{"formula": "TiWSi4", "sg": "F222", "case": "Ta substituting for Ti, 1 of 6 replaced", "xc": "DFT-PBEsol", "lattice constant a [Å]": 4.647, "lattice constant b [Å]": 8.213, "lattice constant c [Å]": 8.542, "mean distance from the doped site to its 14 nearest neighbours [Å]": 2.817, "change in volume per atom [%]": 0.448}